DyAgSe2 (I41md): theory against experiment

### Density
| source | value | notes |
|---|---|---|
| r2SCAN | 7.23 g/cm³ | calculated |
| r²SCAN+rVV10 | 7.39 g/cm³ | calculated |
| r²SCANh | 7.23 g/cm³ | calculated |
| HSE06 | 7.16 g/cm³ | calculated |
| expt. | 7.29 g/cm³ | tetragonal, AgYbS2 type, X-ray |